At the rev-vdW-DF2 level, the reaction Hf(NH3)CpCl3* → Hf(NH3)CpCl2* + Cl* on Hf/N-terminated HfN(100) shows a Hf-Cl distance in the transition state (breaking bond) of 3.70 Å, a magnitude of the transition state's imaginary frequency (rigid slab) of 49 cm-1, a net Bader charge on the adsorbate in the transition state of -1.66 e and a zero-point correction to the forward barrier of -0.04 eV.